When the Si3H8 adsorbate on the Si termination of NbSi2(10-12) with an existing CH3O adlayer (7.8 CH3O nm⁻²) (supercell area of 1.53 nm²) is calculated with r²SCAN+rVV10//rev-vdW-DF2 (remark: the same calculation in rev-vdW-DF2 missed its lab check on clean surfaces; the surface itself rearranges; an adsorbed state may be short-lived; it may split as it lands; it binds differently on the clean surface), the change in adsorption energy from the clean surface (positive if weaker) is 1.24 eV.

We ran r2SCAN meta-GGA on an O atom (bonded to 4 Zn; 3.50 Å from the defect) at an O vacancy holding one H (charge +1; as H on metal; the missing O was bonded to 1 Ga and 3 Zn; nearest metals Zn at 2.0 Å, Zn at 2.2 Å, Ga at 2.3 Å, Zn at 2.7 Å and Zn at 3.3 Å) in amorphous In-Ga-Zn oxide (In:Ga:Zn = 2:1:2) (remark: not checked against measurements; a learned potential made the glass; without the cell's charged background, about 0.2 eV higher per unit of positive charge; with the core hole its sign may differ) and found that its initial-state O 1s binding-energy shift (relative to its element's mean in the defect-free film) is 0.38 eV and its initial-state O 1s binding-energy shift (relative to the same atom without the defect) is 0.23 eV.

When the surface reaction CH2CHCHC* → CHCHCHC* + H* over η2-CuAl(001) (Al/Cu termination, b < c < a setting) is calculated with r²SCAN+rVV10//rev-vdW-DF2 (remark: not checked against measurements), the reaction energy (each species adsorbed separately) is 0.48 eV.

We ran ωB97M-V//r²SCAN+rVV10 on the reaction Ga(CH3)2* → GaCH3* + CH3* (decomposition of an adsorbed fragment; the group's CH3 moves to a surface Al atom that is three or more bonds from its site, and its Ga atom bonds to a surface N atom that is two bonds from its site) at two bonded surface atoms (Al-H and N-Ga(CH3)2) on otherwise clean (10-10)-oriented AlN surface (1.23 nm² supercell) (remark: r2SCAN+rVV10 missed its lab check on barriers) and found that its activation barrier is 0.26 eV and its reverse barrier is 0.27 eV.

When HI(ads) → H(ads) + I(ads) over Mo(110) at 4.5 nm⁻² N(CH3)2 precoverage (supercell area of 1.12 nm²) is calculated with harmonic transition-state theory on r²SCAN+rVV10//rev-vdW-DF2 (remark: the same calculation in rev-vdW-DF2 missed its lab check on clean surfaces' barriers; the layer rearranges into a higher form than its reference, and a lower one may exist; the saddle is mainly another motion than the bond's breaking), the log10 of the forward rate constant in s⁻¹ (200 °C) is 10.0, the log10 of the forward rate constant in s⁻¹ (300 °C) is 10.5, the log10 of the forward rate constant in s⁻¹ (400 °C) is 10.9 and the log10 of the backward rate constant in s⁻¹ (300 °C, per site at unit coverages) is -11.4.

We ran RPBE on the Mo-terminated A15 Mo3Si(001) / 7 F atoms per nm² / Mo2Si-terminated A15 Mo3Si(001) junction (listed from the bottom up, close-packed rows parallel) (remark: the same calculation in r2SCAN missed its lab check; an idealized interface; a lower structure may exist) and found that its work of separation (at the weakest cut) is 1.49 J/m².

We ran DD-PBE0 on hydrogen interstitial (H_i) in amorphous In-Ga oxide with In:Ga = 1:2 (independent structural model 2 with 180 atoms) (remark: a learned potential made the glass; the activation energy is too high, to judge by measurements) and found that its long-range migration barrier from the deepest site (charge +1) is 1.21 eV.

We ran r2SCAN meta-GGA on Ge on Al's site at the Sb core of the 90° Shockley partial in AlSb (space group F-43m) (Burgers vector 1/6⟨112⟩, line along ⟨110⟩, glide plane (111), core structure: glide set, with the double-period reconstruction, one defect per 17.5 Å of line) (remark: this method missed its lab check in Si; includes the potential of a charged line, which depends on the cell) and found that its binding energy to the dislocation (positive if they attract, Fermi level at mid-gap, charge -2 at the core and +1 in the bulk) is 0.95 eV, its binding energy to the dislocation (positive if they attract, charge +1) is -0.03 eV and its binding energy to the dislocation (positive if they attract, charge -1) is 1.52 eV.

When an O atom (neighbours Ga at 1.83 Å (which has 5 O), Ga at 1.99 Å (6 O), In at 2.14 Å (5 O), In at 2.36 Å (5 O); 2.85 Å from the defect) at an O vacancy (charge 0; the missing O was bonded to 4 In; nearest metals In at 1.7 Å, In at 2.3 Å, In at 2.6 Å, In at 2.7 Å and Ga at 2.9 Å) in amorphous In-Ga oxide (In:Ga = 3:1) is calculated with r²SCAN ΔSCF (remark: not checked against measurements; a learned potential made the glass; it may ionize in a larger cell), the core-level O 1s binding-energy shift (relative to its element's mean in the defect-free film) is 0.40 eV.

When ZrB2 (space group P6/mmm, no. 191) (AlB2 structure, under uniaxial tensile stress along [0001]) is calculated with r2SCAN meta-GGA, the distance between the Zr-B neighbours that the load stretches most (at 27.5% tensile strain) is 2.874 Å, the distance between the Zr-B neighbours that the load stretches most (at 30% tensile strain) is 2.908 Å, the distance between the Zr-B neighbours that the load stretches most (at 32.5% tensile strain) is 2.941 Å, the distance between the Zr-B neighbours that the load stretches most (at 35% tensile strain) is 2.975 Å and the distance between the Zr-B neighbours that the load stretches most (at 37.5% tensile strain) is 3.009 Å.

When the substitutional-interstitial Al-N pair (Al on the Ru site) in Ru (space group P63/mmc, no. 194) (96-site supercell, pair separation 3.36 Å, 3 common host neighbors, N coordinated by 6 Ru) is calculated with r2SCAN meta-GGA (remark: not checked against measurements; the interaction reaches far, so further shells and periodic images may matter), the binding energy (positive if they attract) is 0.197 eV.

When the gas-phase protolysis Ta((CH3)3CN)(N(CH3)2)3 + N2H4 → Ta((CH3)3CN)(N(CH3)2)2(NH2NH) + HN(CH3)2 is calculated with ωB97X-D3(BJ), the reaction entropy at 298 K and 1 bar is 8.6 J/(mol K) and the zero-point contribution to the reaction enthalpy is 1.4 kJ/mol.

When a substitutional Ba impurity at the In site in ordered In0.25Al0.75As (space group P-43m, no. 215) (atomically ordered alloy) is calculated with DD-RSH-CAM (remark: this method missed its lab check on levels), the zero phonon line (electron capture at charge 0) is 1.28 eV, the relaxation energy (electron capture at charge 0) is 0.25 eV, the mean phonon energy (electron capture at charge 0) is 23 meV, the classical barrier to nonradiative capture (electron capture at charge 0) is 1.07 eV, the emission peak if radiative (electron capture at charge 0) is 1.03 eV and the emission width at 300 K (electron capture at charge 0) is 0.28 eV.

When interstitial H in amorphous In-Ga-Mg oxide (In:Ga:Mg = 1:1:1) (154-atom sample no. 2) is calculated with HSE06 hybrid DFT (remark: a learned potential made the glass; the activation energy is too high, to judge by measurements on In-Ga-Zn oxides), the long-range migration barrier from the deepest site (charge +1) is 1.08 eV.

When a substitutional Re impurity at the Ti site in tetragonal TiPbO3 (space group P4mm, no. 99) (μ_i = μ_i(pure element) for every species) is calculated with HSE06 hybrid DFT (remark: a hybrid suits this metal reservoir poorly; not checked against measurements), the formation energy with Fermi level in mid gap is 5.86 eV, the most stable charge with Fermi level in mid gap is 2 e, the formation energy with Fermi level at valence band top (charge +3) is 1.58 eV, the formation energy with Fermi level at valence band top (charge +2) is 2.75 eV, the formation energy with Fermi level at valence band top (charge +1) is 4.41 eV and the formation energy with Fermi level at valence band top (charge 0) is 6.35 eV.

We ran r2SCAN meta-GGA on an O atom (bonded to 1 In and 4 Zn; to 1 In and 3 Zn without the defect; 2.95 Å from the defect) at interstitial H (charge +1; as a hydroxyl; nearest metals Zn at 2.4 Å, In at 2.5 Å, Zn at 2.5 Å, In at 2.6 Å and Zn at 2.7 Å) in amorphous In-Ga-Zn oxide (In:Ga:Zn = 1:1:4) (remark: not checked against measurements; a learned potential made the glass; includes a lasting rearrangement of the glass; without the cell's charged background, about 0.2 eV higher per unit of positive charge; with the core hole its sign may differ) and found that its initial-state O 1s binding-energy shift (relative to its element's mean in the defect-free film) is -0.12 eV and its initial-state O 1s binding-energy shift (relative to the same atom without the defect) is 0.20 eV.